Simulation summary

compound, symmetry, theory, volume [Å³ per atom]
InGaNAs, Cm, r2SCAN meta-GGA, 19